Relaxed structures from a DFT study of Ni on Si's site at the Si core of the Frank partial of vacancy type in SiC (P63mc)

They can include metastable forms and reference structures, such as a clean host or a free molecule. Learned potentials proposed many of the starting structures, and made any amorphous part.

The defect in the perfect supercell (C384NiSi383, charge +1, net moment 1 μB), relaxed in r2SCAN:
768
Lattice="15.992 -20.1532 0 15.992 20.1532 0 0 0 12.3107" pbc="T T T"
Si 17.787 -17.654 0.002
C 17.761 -15.751 0
C 21.323 -13.229 0
Si 19.547 -12.598 -0.001
C 8.884 -10.702 0
C 14.215 -10.704 -0.001
C 19.545 -10.705 -0.001
Si 10.661 -10.078 -0.001
Si 15.992 -10.079 -0.001
Si 21.323 -10.079 -0.001
C 10.662 -8.19 0
C 15.992 -8.191 -0.001
C 21.322 -8.19 -0.001
Si 7.11 -7.56 0.001
Si 12.439 -7.558 0
Si 17.769 -7.559 -0.001
Si 23.099 -7.559 -0.001
C 7.11 -5.665 0.001
C 12.44 -5.664 0
C 17.769 -5.665 -0.001
C 23.099 -5.664 -0.001
Si 5.335 -5.043 0.003
Si 10.664 -5.04 0.001
Si 15.993 -5.04 -0.001
Si 21.322 -5.04 -0.001
Si 26.652 -5.041 -0.001
C 5.336 -3.153 0.003
C 10.663 -3.152 0.001
C 15.993 -3.152 0
C 21.323 -3.151 -0.001
Si 3.564 -2.527 0.006
Si 8.888 -2.521 0.002
Si 14.216 -2.52 0
Si 19.545 -2.52 -0.001
C 3.566 -0.629 0.009
C 8.887 -0.626 0.002
C 14.216 -0.625 0
C 19.546 -0.625 -0.001
Si 5.346 -0.002 0.006
Si 10.665 -0.001 0.001
Si 15.992 -0.001 0
C 5.333 1.886 0.002
C 10.662 1.887 0.001
C 15.992 1.887 0
Si 7.113 2.519 0.002
Si 12.44 2.519 0
Si 17.768 2.519 -0.001
C 7.108 4.413 0.001
C 12.438 4.414 0
C 17.768 4.413 -0.001
Si 5.333 5.038 0.001
Si 10.662 5.037 0
Si 15.992 5.037 0
Si 21.32 5.037 -0.001
C 10.661 6.926 0
C 15.992 6.926 0
C 21.322 6.926 -0.001
Si 8.885 7.557 0
Si 14.215 7.556 0
Si 19.545 7.556 0
Si 24.874 7.558 -0.001
C 8.884 9.452 0
C 14.215 9.452 0
C 19.546 9.451 0
Si 10.661 10.075 0
Si 15.992 10.073 0.001
Si 21.323 10.074 0
C 10.661 11.965 0
C 15.992 11.964 0.001
C 21.324 11.963 0.001
Si 12.438 12.593 0
Si 17.771 12.589 0.002
C 12.439 14.492 0
C 17.771 14.487 0.003
Si 15.994 15.098 0.004
C 15.997 16.997 0.01
Ni 15.997 20.142 0.037
C 15.103 -15.746 1.534
Si 13.319 -15.116 1.536
Si 18.659 -15.12 1.542
C 13.327 -13.23 1.537
C 18.656 -13.233 1.536
Si 11.547 -12.596 1.538
Si 16.88 -12.598 1.537
C 11.55 -10.703 1.538
C 16.88 -10.705 1.538
C 22.211 -10.703 1.538
Si 7.996 -10.078 1.539
Si 13.327 -10.078 1.538
Si 18.657 -10.079 1.538
C 7.997 -8.19 1.539
C 13.327 -8.19 1.538
C 18.657 -8.191 1.538
C 23.988 -8.189 1.538
Si 9.774 -7.559 1.539
Si 15.104 -7.558 1.538
Si 20.434 -7.559 1.538
Si 25.764 -7.559 1.538
C 9.775 -5.664 1.539
C 15.104 -5.664 1.538
C 20.434 -5.664 1.538
C 25.765 -5.663 1.538
Si 7.999 -5.042 1.54
Si 13.328 -5.04 1.539
Si 18.657 -5.04 1.538
Si 23.987 -5.041 1.538
C 2.677 -3.16 1.542
C 7.999 -3.152 1.541
C 13.328 -3.151 1.539
C 18.658 -3.152 1.538
C 23.988 -3.151 1.537
C 29.323 -3.143 1.536
Si 6.226 -2.523 1.543
Si 11.552 -2.52 1.54
Si 16.881 -2.52 1.538
Si 22.21 -2.52 1.537
Si 27.541 -2.521 1.535
C 6.225 -0.627 1.544
C 11.551 -0.625 1.54
C 16.881 -0.625 1.539
C 22.211 -0.625 1.537
C 27.547 -0.625 1.53
Si 2.694 -0.001 1.549
Si 8.003 -0.002 1.542
Si 13.328 -0.001 1.539
Si 18.657 -0.001 1.538
Si 23.985 0 1.536
C 2.67 1.882 1.543
C 7.998 1.887 1.541
C 13.327 1.887 1.539
C 18.657 1.887 1.538
C 23.986 1.888 1.537
C 29.308 1.895 1.54
Si 4.451 2.52 1.542
Si 9.776 2.519 1.54
Si 15.104 2.519 1.539
Si 20.432 2.519 1.538
Si 25.759 2.521 1.537
C 4.442 4.411 1.539
C 9.773 4.413 1.539
C 15.103 4.414 1.539
C 20.433 4.413 1.538
C 25.763 4.414 1.537
Si 7.998 5.038 1.54
Si 13.327 5.037 1.539
Si 18.656 5.037 1.538
Si 23.984 5.038 1.537
C 7.996 6.926 1.539
C 13.326 6.926 1.539
C 18.657 6.926 1.539
C 23.987 6.926 1.538
Si 6.22 7.557 1.539
Si 11.55 7.557 1.539
Si 16.88 7.556 1.539
Si 22.21 7.557 1.538
C 11.55 9.452 1.539
C 16.881 9.452 1.539
C 22.211 9.451 1.539
Si 7.996 10.075 1.538
Si 13.326 10.074 1.539
Si 18.658 10.073 1.54
C 13.326 11.964 1.539
C 18.659 11.963 1.54
Si 15.103 12.59 1.541
Si 20.437 12.591 1.54
C 15.104 14.488 1.542
C 20.439 14.486 1.541
Si 13.328 15.11 1.537
Si 18.664 15.103 1.542
Si 16.897 17.616 1.549
Si 15.085 -17.645 1.557
C 0.943 -0.657 1.593
Si 29.321 0.019 1.556
Si 15.987 -20.149 3.087
C 15.992 -18.268 3.078
Si 17.772 -17.635 3.081
C 17.769 -15.744 3.079
Si 15.994 -15.118 3.079
C 10.66 -13.227 3.076
C 15.991 -13.232 3.075
C 21.322 -13.229 3.077
Si 14.214 -12.596 3.076
Si 19.547 -12.598 3.077
C 8.885 -10.702 3.077
C 14.215 -10.703 3.076
C 19.545 -10.705 3.076
Si 10.661 -10.078 3.077
Si 15.992 -10.078 3.076
Si 21.323 -10.079 3.077
C 10.662 -8.19 3.078
C 15.992 -8.191 3.077
C 21.322 -8.19 3.077
Si 7.109 -7.56 3.079
Si 12.439 -7.558 3.077
Si 17.769 -7.559 3.077
Si 23.099 -7.559 3.077
C 7.11 -5.665 3.079
C 12.44 -5.664 3.078
C 17.769 -5.665 3.077
C 23.1 -5.664 3.076
Si 5.335 -5.043 3.08
Si 10.664 -5.04 3.078
Si 15.993 -5.04 3.077
Si 21.322 -5.04 3.077
Si 26.652 -5.04 3.076
C 5.336 -3.153 3.081
C 10.663 -3.152 3.079
C 15.993 -3.152 3.077
C 21.323 -3.151 3.076
C 26.656 -3.149 3.074
Si 3.562 -2.525 3.084
Si 8.888 -2.521 3.08
Si 14.216 -2.52 3.078
Si 19.545 -2.52 3.077
Si 24.875 -2.521 3.075
C 3.569 -0.629 3.091
C 8.887 -0.626 3.081
C 14.215 -0.625 3.078
C 19.546 -0.626 3.077
C 24.879 -0.625 3.073
C 30.209 -0.624 3.078
Si 5.344 -0.001 3.084
Si 10.665 -0.001 3.079
Si 15.992 -0.001 3.078
Si 21.321 -0.001 3.076
Si 26.652 0.003 3.079
C 5.334 1.886 3.081
C 10.662 1.887 3.079
C 15.992 1.887 3.078
C 21.321 1.887 3.076
C 26.65 1.888 3.075
Si 7.112 2.519 3.08
Si 12.44 2.519 3.078
Si 17.768 2.519 3.077
Si 23.096 2.519 3.076
Si 28.419 2.526 3.082
C 7.108 4.413 3.078
C 12.438 4.414 3.078
C 17.768 4.413 3.077
C 23.098 4.413 3.076
C 28.427 4.415 3.076
Si 5.333 5.038 3.079
Si 10.662 5.037 3.078
Si 15.992 5.037 3.078
Si 21.32 5.037 3.077
Si 26.648 5.04 3.076
C 10.661 6.926 3.078
C 15.992 6.926 3.078
C 21.322 6.926 3.077
Si 8.885 7.557 3.078
Si 14.215 7.556 3.078
Si 19.545 7.556 3.078
Si 24.874 7.558 3.077
C 8.884 9.452 3.077
C 14.215 9.452 3.078
C 19.546 9.451 3.078
Si 10.661 10.075 3.078
Si 15.992 10.073 3.078
Si 21.323 10.074 3.078
C 10.662 11.965 3.077
C 15.992 11.964 3.079
C 21.324 11.963 3.079
Si 12.438 12.594 3.077
Si 17.77 12.591 3.08
C 12.44 14.493 3.076
C 17.771 14.488 3.08
Si 15.994 15.106 3.081
C 15.993 17 3.083
Si 14.217 17.632 3.079
Si 15.1 -17.631 4.619
C 15.102 -15.741 4.614
Si 13.324 -15.112 4.615
Si 18.66 -15.116 4.618
C 13.326 -13.227 4.615
C 18.657 -13.23 4.616
Si 11.548 -12.594 4.615
Si 16.881 -12.597 4.615
C 11.55 -10.702 4.616
C 16.88 -10.704 4.615
C 22.211 -10.702 4.616
Si 7.996 -10.078 4.617
Si 13.326 -10.077 4.615
Si 18.657 -10.079 4.615
C 7.997 -8.19 4.617
C 13.327 -8.19 4.616
C 18.657 -8.191 4.616
C 23.988 -8.189 4.616
Si 9.774 -7.559 4.617
Si 15.104 -7.558 4.616
Si 20.434 -7.559 4.616
Si 25.764 -7.559 4.616
C 9.774 -5.664 4.617
C 15.104 -5.664 4.616
C 20.434 -5.664 4.615
C 25.766 -5.663 4.615
Si 7.999 -5.041 4.618
Si 13.328 -5.04 4.617
Si 18.657 -5.04 4.616
Si 23.987 -5.04 4.615
C 2.668 -3.152 4.62
C 7.998 -3.152 4.619
C 13.328 -3.151 4.617
C 18.658 -3.152 4.616
C 23.989 -3.151 4.614
C 29.32 -3.15 4.615
Si 6.224 -2.522 4.621
Si 11.552 -2.52 4.618
Si 16.881 -2.52 4.616
Si 22.21 -2.521 4.614
Si 27.541 -2.52 4.614
C 0.892 -0.627 4.624
C 6.223 -0.627 4.624
C 11.55 -0.625 4.618
C 16.881 -0.625 4.616
C 22.212 -0.626 4.614
C 27.542 -0.624 4.613
Si 2.671 -0.002 4.623
Si 8.001 -0.001 4.62
Si 13.328 -0.001 4.617
Si 18.657 -0.001 4.615
Si 23.986 0 4.614
Si 29.314 0.001 4.618
C 2.666 1.885 4.618
C 7.997 1.887 4.619
C 13.327 1.887 4.617
C 18.657 1.887 4.616
C 23.986 1.888 4.614
C 29.317 1.888 4.613
Si 4.446 2.519 4.619
Si 9.775 2.519 4.618
Si 15.104 2.519 4.617
Si 20.432 2.519 4.615
Si 25.758 2.521 4.615
C 4.442 4.412 4.617
C 9.773 4.413 4.617
C 15.103 4.414 4.617
C 20.433 4.413 4.615
C 25.763 4.414 4.614
Si 7.998 5.038 4.617
Si 13.327 5.037 4.617
Si 18.656 5.037 4.616
Si 23.984 5.038 4.615
C 7.996 6.926 4.617
C 13.326 6.926 4.617
C 18.657 6.926 4.617
C 23.987 6.926 4.615
Si 6.22 7.557 4.617
Si 11.55 7.557 4.617
Si 16.88 7.556 4.617
Si 22.21 7.557 4.616
C 11.55 9.452 4.616
C 16.881 9.452 4.617
C 22.211 9.451 4.617
Si 7.996 10.075 4.616
Si 13.326 10.075 4.617
Si 18.658 10.074 4.617
C 13.327 11.966 4.616
C 18.658 11.964 4.618
Si 15.104 12.593 4.618
Si 20.436 12.593 4.618
C 15.104 14.49 4.619
C 20.436 14.489 4.618
Si 13.327 15.112 4.617
Si 18.66 15.11 4.619
Si 16.885 17.63 4.621
C 15.991 -18.265 6.154
Si 17.769 -17.633 6.156
C 17.768 -15.741 6.155
Si 15.992 -15.113 6.153
C 10.66 -13.227 6.154
C 15.991 -13.228 6.153
C 21.322 -13.229 6.155
Si 14.214 -12.594 6.153
Si 19.547 -12.596 6.155
C 8.884 -10.701 6.155
C 14.215 -10.702 6.154
C 19.545 -10.703 6.154
Si 10.661 -10.077 6.155
Si 15.992 -10.078 6.154
Si 21.323 -10.078 6.155
C 10.662 -8.189 6.155
C 15.992 -8.19 6.154
C 21.323 -8.19 6.155
Si 7.109 -7.559 6.156
Si 12.439 -7.558 6.155
Si 17.769 -7.559 6.155
Si 23.099 -7.559 6.155
C 7.109 -5.664 6.157
C 12.439 -5.664 6.155
C 17.77 -5.664 6.155
C 23.1 -5.664 6.154
Si 5.333 -5.042 6.157
Si 10.663 -5.04 6.156
Si 15.993 -5.04 6.155
Si 21.322 -5.04 6.154
Si 26.652 -5.041 6.154
C 5.332 -3.152 6.159
C 10.663 -3.151 6.157
C 15.993 -3.152 6.155
C 21.323 -3.151 6.154
C 26.654 -3.15 6.153
Si 3.557 -2.523 6.16
Si 8.887 -2.521 6.158
Si 14.216 -2.52 6.156
Si 19.545 -2.52 6.154
Si 24.874 -2.52 6.153
C 3.553 -0.627 6.164
C 8.885 -0.626 6.159
C 14.216 -0.625 6.156
C 19.546 -0.626 6.154
C 24.875 -0.625 6.152
C 30.205 -0.624 6.152
Si 5.333 -0.002 6.16
Si 10.664 -0.001 6.158
Si 15.992 -0.001 6.155
Si 21.321 -0.001 6.153
Si 26.647 0 6.151
Si 31.976 0.003 6.159
C 5.33 1.886 6.158
C 10.662 1.887 6.156
C 15.992 1.887 6.155
C 21.321 1.887 6.154
C 26.65 1.888 6.151
Si 7.11 2.519 6.157
Si 12.44 2.519 6.156
Si 17.768 2.519 6.155
Si 23.095 2.519 6.153
Si 28.424 2.523 6.151
C 7.107 4.413 6.156
C 12.438 4.414 6.156
C 17.768 4.413 6.155
C 23.098 4.414 6.153
C 28.428 4.415 6.152
Si 5.333 5.037 6.156
Si 10.662 5.037 6.156
Si 15.991 5.037 6.155
Si 21.32 5.037 6.154
Si 26.649 5.04 6.153
C 10.661 6.926 6.156
C 15.992 6.926 6.155
C 21.322 6.926 6.155
Si 8.885 7.557 6.155
Si 14.215 7.557 6.155
Si 19.545 7.556 6.155
Si 24.874 7.558 6.154
C 8.884 9.452 6.155
C 14.215 9.453 6.155
C 19.546 9.452 6.156
Si 10.661 10.075 6.155
Si 15.992 10.074 6.156
Si 21.323 10.075 6.156
C 10.661 11.965 6.155
C 15.992 11.965 6.157
C 21.323 11.964 6.156
Si 12.438 12.594 6.155
Si 17.77 12.593 6.157
C 12.439 14.491 6.155
C 17.77 14.49 6.158
Si 15.994 15.111 6.157
C 15.993 17.003 6.159
Si 14.215 17.632 6.154
Si 15.096 -17.627 7.684
C 15.1 -15.738 7.69
Si 13.323 -15.11 7.69
Si 18.659 -15.115 7.692
C 13.325 -13.226 7.692
C 18.657 -13.229 7.694
Si 11.547 -12.594 7.692
Si 16.881 -12.595 7.692
C 11.55 -10.701 7.693
C 16.88 -10.703 7.693
C 22.211 -10.702 7.694
Si 7.996 -10.078 7.694
Si 13.326 -10.077 7.693
Si 18.657 -10.078 7.693
C 7.997 -8.189 7.695
C 13.327 -8.19 7.694
C 18.658 -8.191 7.694
C 23.988 -8.189 7.694
Si 9.774 -7.558 7.694
Si 15.104 -7.558 7.693
Si 20.434 -7.559 7.693
Si 25.764 -7.559 7.694
C 9.774 -5.664 7.695
C 15.104 -5.664 7.694
C 20.435 -5.664 7.693
C 25.765 -5.663 7.693
Si 7.998 -5.041 7.695
Si 13.328 -5.04 7.694
Si 18.657 -5.04 7.693
Si 23.987 -5.04 7.693
C 2.665 -3.151 7.698
C 7.997 -3.151 7.696
C 13.328 -3.151 7.695
C 18.658 -3.152 7.693
C 23.988 -3.151 7.692
C 29.318 -3.15 7.693
Si 6.221 -2.522 7.697
Si 11.552 -2.52 7.695
Si 16.881 -2.52 7.694
Si 22.209 -2.52 7.693
Si 27.539 -2.52 7.691
C 0.887 -0.625 7.703
C 6.216 -0.626 7.7
C 11.551 -0.625 7.696
C 16.881 -0.625 7.694
C 22.21 -0.626 7.692
C 27.538 -0.624 7.689
Si 2.665 0.001 7.7
Si 7.999 -0.001 7.698
Si 13.328 -0.001 7.695
Si 18.657 -0.001 7.693
Si 23.983 -0.001 7.69
Si 29.308 0.003 7.683
C 2.664 1.887 7.697
C 7.996 1.887 7.696
C 13.327 1.887 7.695
C 18.657 1.887 7.693
C 23.985 1.888 7.691
C 29.314 1.89 7.689
Si 4.445 2.519 7.695
Si 9.775 2.519 7.695
Si 15.104 2.519 7.694
Si 20.432 2.519 7.693
Si 25.757 2.521 7.689
C 4.442 4.412 7.695
C 9.773 4.413 7.695
C 15.103 4.414 7.694
C 20.433 4.413 7.693
C 25.762 4.414 7.691
Si 7.997 5.037 7.695
Si 13.327 5.037 7.694
Si 18.656 5.037 7.694
Si 23.984 5.039 7.692
C 7.996 6.926 7.694
C 13.326 6.926 7.694
C 18.657 6.926 7.694
C 23.987 6.926 7.693
Si 6.22 7.557 7.694
Si 11.55 7.557 7.694
Si 16.88 7.556 7.694
Si 22.209 7.557 7.694
C 11.55 9.452 7.694
C 16.88 9.452 7.695
C 22.211 9.452 7.694
Si 7.996 10.075 7.694
Si 13.326 10.075 7.694
Si 18.657 10.074 7.695
C 13.327 11.966 7.695
C 18.658 11.964 7.695
Si 15.104 12.593 7.695
Si 20.436 12.593 7.695
C 15.104 14.492 7.696
C 20.435 14.49 7.696
Si 13.326 15.112 7.694
Si 18.659 15.11 7.696
Si 16.883 17.631 7.698
C 15.986 -18.258 9.225
Si 17.768 -17.632 9.23
C 17.767 -15.742 9.232
Si 15.991 -15.113 9.226
C 10.659 -13.226 9.231
C 15.991 -13.228 9.231
C 21.322 -13.229 9.233
Si 14.213 -12.594 9.23
Si 19.546 -12.598 9.232
C 8.884 -10.701 9.233
C 14.215 -10.702 9.232
C 19.545 -10.704 9.233
Si 10.661 -10.077 9.232
Si 15.992 -10.078 9.232
Si 21.323 -10.079 9.233
C 10.662 -8.189 9.233
C 15.992 -8.19 9.232
C 21.322 -8.19 9.232
Si 7.109 -7.559 9.234
Si 12.439 -7.558 9.233
Si 17.769 -7.559 9.232
Si 23.099 -7.559 9.232
C 7.108 -5.663 9.234
C 12.439 -5.664 9.233
C 17.77 -5.664 9.232
C 23.1 -5.664 9.232
Si 5.333 -5.042 9.235
Si 10.663 -5.04 9.233
Si 15.993 -5.04 9.232
Si 21.322 -5.04 9.232
Si 26.652 -5.04 9.232
C 5.331 -3.151 9.237
C 10.663 -3.151 9.234
C 15.993 -3.151 9.233
C 21.323 -3.151 9.232
C 26.654 -3.15 9.231
Si 3.555 -2.525 9.236
Si 8.888 -2.521 9.235
Si 14.216 -2.52 9.233
Si 19.545 -2.52 9.232
Si 24.874 -2.52 9.231
C 3.546 -0.628 9.242
C 8.886 -0.626 9.235
C 14.216 -0.625 9.233
C 19.546 -0.625 9.232
C 24.874 -0.625 9.23
C 30.197 -0.622 9.223
Si 5.336 0.001 9.242
Si 10.664 -0.001 9.234
Si 15.993 -0.001 9.233
Si 21.321 -0.001 9.232
Si 26.645 0.003 9.223
Si 31.957 0.019 9.23
C 5.331 1.886 9.235
C 10.662 1.887 9.234
C 15.992 1.887 9.233
C 21.321 1.887 9.232
C 26.647 1.889 9.227
Si 7.112 2.519 9.234
Si 12.44 2.519 9.233
Si 17.768 2.519 9.232
Si 23.096 2.519 9.231
Si 28.416 2.528 9.22
C 7.107 4.413 9.234
C 12.438 4.414 9.233
C 17.768 4.413 9.232
C 23.098 4.413 9.231
C 28.425 4.418 9.227
Si 5.333 5.038 9.232
Si 10.662 5.037 9.233
Si 15.992 5.037 9.233
Si 21.32 5.037 9.232
Si 26.647 5.041 9.229
C 10.661 6.926 9.233
C 15.992 6.926 9.233
C 21.322 6.926 9.232
Si 8.885 7.557 9.233
Si 14.215 7.557 9.233
Si 19.545 7.556 9.233
Si 24.874 7.558 9.232
C 8.884 9.452 9.233
C 14.215 9.452 9.233
C 19.546 9.452 9.233
Si 10.661 10.075 9.233
Si 15.992 10.074 9.233
Si 21.323 10.074 9.233
C 10.661 11.965 9.233
C 15.992 11.964 9.234
C 21.323 11.964 9.234
Si 12.438 12.594 9.233
Si 17.77 12.592 9.234
C 12.439 14.492 9.233
C 17.769 14.49 9.236
Si 15.993 15.108 9.236
C 15.991 17.006 9.238
Si 14.212 17.634 9.229
Si 15.079 -17.632 10.745
Si 29.303 0.021 10.742
C 15.098 -15.737 10.767
Si 13.318 -15.112 10.767
Si 18.658 -15.12 10.768
C 13.325 -13.227 10.77
C 18.655 -13.233 10.773
Si 11.547 -12.594 10.77
Si 16.88 -12.597 10.77
C 11.55 -10.702 10.771
C 16.88 -10.704 10.771
C 22.211 -10.703 10.771
Si 7.996 -10.078 10.772
Si 13.326 -10.077 10.771
Si 18.657 -10.079 10.771
C 7.997 -8.189 10.772
C 13.327 -8.19 10.771
C 18.657 -8.191 10.771
C 23.988 -8.189 10.771
Si 9.774 -7.559 10.772
Si 15.104 -7.558 10.771
Si 20.434 -7.559 10.771
Si 25.764 -7.559 10.771
C 9.774 -5.664 10.772
C 15.104 -5.664 10.771
C 20.434 -5.664 10.771
C 25.765 -5.663 10.771
Si 7.999 -5.041 10.773
Si 13.328 -5.04 10.772
Si 18.657 -5.04 10.771
Si 23.986 -5.04 10.771
C 2.668 -3.151 10.778
C 7.998 -3.152 10.774
C 13.328 -3.151 10.772
C 18.658 -3.152 10.771
C 23.988 -3.151 10.77
C 29.321 -3.145 10.77
Si 6.224 -2.522 10.774
Si 11.552 -2.52 10.773
Si 16.881 -2.52 10.771
Si 22.209 -2.52 10.771
Si 27.538 -2.52 10.77
C 0.896 -0.628 10.75
C 6.223 -0.626 10.775
C 11.551 -0.625 10.773
C 16.881 -0.625 10.772
C 22.211 -0.625 10.771
C 27.534 -0.623 10.765
Si 2.686 0.012 10.798
Si 8.002 -0.001 10.774
Si 13.328 -0.001 10.772
Si 18.657 -0.001 10.771
Si 23.985 -0.001 10.769
C 2.669 1.888 10.771
C 7.997 1.887 10.773
C 13.327 1.887 10.772
C 18.657 1.887 10.771
C 23.986 1.888 10.77
C 29.303 1.898 10.76
Si 4.452 2.522 10.773
Si 9.776 2.519 10.773
Si 15.104 2.519 10.772
Si 20.432 2.519 10.771
Si 25.758 2.521 10.768
C 4.442 4.412 10.773
C 9.773 4.413 10.772
C 15.103 4.414 10.772
C 20.433 4.413 10.771
C 25.763 4.414 10.769
Si 7.998 5.038 10.772
Si 13.327 5.037 10.772
Si 18.656 5.037 10.771
Si 23.984 5.039 10.77
C 7.996 6.926 10.772
C 13.326 6.926 10.772
C 18.657 6.926 10.772
C 23.987 6.926 10.771
Si 6.22 7.557 10.772
Si 11.55 7.557 10.772
Si 16.88 7.556 10.772
Si 22.209 7.557 10.771
C 11.55 9.452 10.772
C 16.88 9.452 10.772
C 22.211 9.451 10.772
Si 7.996 10.075 10.771
Si 13.326 10.074 10.772
Si 18.658 10.073 10.772
C 13.326 11.965 10.772
C 18.658 11.964 10.773
Si 15.103 12.591 10.773
Si 20.436 12.592 10.773
C 15.104 14.489 10.774
C 20.436 14.49 10.774
Si 13.327 15.11 10.773
Si 18.659 15.106 10.775
Si 16.881 17.614 10.782
C 15.968 -18.239 12.288
Si 15.988 -15.118 12.306
C 10.66 -13.227 12.309
C 15.991 -13.232 12.309
Si 14.214 -12.596 12.309
C 26.654 -3.149 12.308
Si 24.874 -2.521 12.309
C 24.877 -0.625 12.309
C 30.165 -0.61 12.283
Si 21.321 -0.001 12.309
Si 26.649 0.003 12.305
C 21.321 1.887 12.309
C 26.65 1.889 12.307
Si 23.096 2.519 12.309
Si 28.419 2.525 12.305
C 23.098 4.413 12.309
C 28.426 4.414 12.307
Si 26.647 5.04 12.308
Si 14.224 17.625 12.306
